Crystal & System & Method & Remark & NQCC C_Q for ¹⁷O [MHz] & Asymmetry parameter η of the electric field gradient tensor \\
\hline
InGaZnO$_{4}$ (amorphous) & O atom (bonded to 2 In and 1 Ga; 3.23 Å from the defect) at an O vacancy holding two H (charge 0; as two H on metals; the missing O was bonded to 2 In and 1 Zn; nearest metals In at 2.0 Å, In at 2.4 Å, Zn at 3.2 Å, Ga at 3.3 Å and Ga at 3.6 Å) & r2SCAN & such values missed their lab check; a learned potential made the glass & 3.28 & 0.72 \\